AlBPSb (Pm, No. 6), (001) biaxial strain, ε = -1% by PET-OMAD-S (machine-learned potential) -> energy relative to the unstrained cell 1.988 meV/atom, mean in-plane stress, positive in tension -1.636 GPa
Ti5Mo4 (P-3m1), +2.4% biaxial strain in the (10-10) plane, other dimensions held by r2SCAN meta-GGA (remark: doubtful) -> energy relative to the unstrained cell 20.15 meV/atom
HfNi4Li (F-43m, No. 216) by TM -> calculated band gap 0.00 eV
CeMn3B2 (P6/mmm, No. 191) by r2SCAN meta-GGA (remark: doubtful) -> volume 12.4 Å³/atom
NiSeO3 (Pnma, No. 62), -4.5% biaxial strain parallel to (001), zero out-of-plane strain by r2SCAN meta-GGA (remark: not the ground state; doubtful) -> electron effective mass 2.14 m_e
C16H10HgN4S4 (C2, No. 5) by r2SCAN+D3(BJ) (remark: doubtful: it includes the strain energy of another functional's geometry) -> formation energy 0.00 eV/atom
Sr2Ni3Ag4 (Fmmm) by HSE06 hybrid DFT -> formation energy -0.01 eV/atom
HfSn2S6 (C2/m, No. 12) by LMBJ -> hole mass (harmonic mean over directions) 0.950 m_e
BTe3O3F15 (P6_3/m, No. 176), (0001) biaxial strain, ε = -3% by HSE06+D3 -> strain normal to the (0001) plane 0.584 %
Hf2VGe2 (P4/mbm, No. 127) by BEEF-vdW -> density of states within about 0.2 eV of the Fermi level 0.555 states/eV per atom
HfTaZr (P3m1) by PET-MAD-S 1.6 (machine-learned potential) -> volume 20.8 Å³/atom
CdHfPd2 (Fm-3m) by DFT-LDA -> formation energy -0.63 eV/atom